gaseous LaCl3(NHMe2) (name: trichloro(dimethylamine)lanthanum) was studied in ωB97M-V//ωB97X-D3(BJ), where its lanthanum 5d content of the orbital containing the added electron in the relaxed negative ion equals 56 %, its lanthanum 6s content of the orbital containing the added electron in the relaxed negative ion equals 37 %, its excess-electron orbital weight outside the occupied free-atom shells (relaxed anion) equals 7 % and its √⟨r²⟩ of the excess-electron orbital at the anion's equilibrium structure equals 2.4 Å.